{"formula": "Al(CH₃)₃F* → Al(CH₃)₂F* + CH₃* on Ru(0001)", "xc": "harmonic transition-state theory on RPBE//rev-vdW-DF2", "remark": "a bond is so stretched that an adsorbate may be little more than its pieces; a pose with a barely broken bond is lower; a reactant or product has no intact minimum", "log10(kf/s⁻¹) at 200 °C": 11.7, "log10(kf/s⁻¹) at 300 °C": 11.8, "log10(kf/s⁻¹) at 400 °C": 11.9}
{"formula": "the reaction BHN(CH3)2* → BN(CH3)2* + H* on Mo(110)", "xc": "harmonic transition-state theory on rev-vdW-DF2", "remark": "this method missed its lab check on barriers", "log10(kf/s⁻¹) at 200 °C": 10.3, "log10(kf/s⁻¹) at 300 °C": 10.9, "log10(kf/s⁻¹) at 400 °C": 11.2, "log10 of the reverse rate coefficient in s⁻¹ per surface site at 300 °C, for unit coverages of the reacting species": 10.0}